Within r2SCAN on r2SCAN+rVV10 geometries, a surface Rh atom (bonded to 9 Rh, and to N of the adsorbate; 0.3 Å above the adsorbate-free surface's top heavy atom; one of 4 alike) beside reacted Ta(NMe2)5 (split into C8H24N4Ta (on Rh) and C2H6N (on Rh)) on bare Rh(111) (coverage 1.01 per nm²) (remark: other products may be lower) is found to have an initial-state Bader charge of Rh (no core hole) of 0.01 e, a q_Bader(Rh) with the core hole (hole charge included) of -0.09 e and a full span of initial-state Rh 3d5/2 XPS shifts within the set of like atoms (highest − lowest) of 0.12 eV.